Formula; Symmetry; Functional; Shear modulus [GPa]; Young's modulus [GPa]
intermetallic CaNi₃; No. 166; DFT (r2SCAN); 54; 140